First-principles data

When AcP (Fm-3m) (temperature: 300) is calculated with Boltzmann equation in r2SCAN, the average lattice thermal conductivity at room temperature from the Boltzmann transport equation with r2SCAN is 11.31 W m⁻¹ K⁻¹, the worst-direction phonon thermal conductivity kph at room temperature (Boltzmann transport, r2SCAN) is 11.31 W m⁻¹ K⁻¹, the lattice thermal conductivity anisotropy ratio κ_max/κ_min at room temperature (BTE, r2SCAN) is 1.00, the ⟨Γ/ω⟩ (phonon BTE, r2SCAN, 300 K) is 2.20 % and the Wigner coherence term as a fraction of the total lattice thermal conductivity at room temperature (r2SCAN, Boltzmann transport) is 0.00 %.
We ran Boltzmann equation in r2SCAN on Cu₄MgNb₂Te₈ (I4̄m2) (temperature: 300) and found that its average lattice thermal conductivity at room temperature from the Boltzmann transport equation with r2SCAN is 2.68 W m⁻¹ K⁻¹, its worst-direction phonon thermal conductivity kph at room temperature (Boltzmann transport, r2SCAN) is 1.39 W m⁻¹ K⁻¹, its lattice thermal conductivity anisotropy ratio κ_max/κ_min at room temperature (BTE, r2SCAN) is 2.39, its ⟨Γ/ω⟩ (phonon BTE, r2SCAN, 300 K) is 1.67 % and its Wigner coherence term as a fraction of the total lattice thermal conductivity at room temperature (r2SCAN, Boltzmann transport) is 2.14 %.
When CdZnSb2 (P21/c) is calculated with Boltzmann equation in r2SCAN, the average lattice thermal conductivity at room temperature from the Boltzmann transport equation with r2SCAN is 1.17 W m⁻¹ K⁻¹, the worst-direction phonon thermal conductivity kph at room temperature (Boltzmann transport, r2SCAN) is 1.00 W m⁻¹ K⁻¹, the lattice thermal conductivity anisotropy ratio κ_max/κ_min at room temperature (BTE, r2SCAN) is 1.33, the ⟨Γ/ω⟩ (phonon BTE, r2SCAN, 300 K) is 5.49 % and the Wigner coherence term as a fraction of the total lattice thermal conductivity at room temperature (r2SCAN, Boltzmann transport) is 12.64 %.
We ran Boltzmann equation in r2SCAN+rVV10 on Ga2SnTe (I-42d) (temperature: 300) and found that its average lattice thermal conductivity at room temperature from the Boltzmann transport equation with r2SCAN is 9.01 W m⁻¹ K⁻¹, its worst-direction phonon thermal conductivity kph at room temperature (Boltzmann transport, r2SCAN) is 8.28 W m⁻¹ K⁻¹, its lattice thermal conductivity anisotropy ratio κ_max/κ_min at room temperature (BTE, r2SCAN) is 1.13, its ⟨Γ/ω⟩ (phonon BTE, r2SCAN, 300 K) is 1.20 % and its Wigner coherence term as a fraction of the total lattice thermal conductivity at room temperature (r2SCAN, Boltzmann transport) is 1.00 %.